{"compound": "Sc5NCl8", "space_group": "C2/m", "method": "DFT (r2SCAN)", "largest atomic moment [μB]": 0.29, "magnetisation [T]": 0.01, "size of the spin polarisation at Fermi level [%]": 20, "lead of parallel spins over the best other order [meV per magnetic atom]": 12}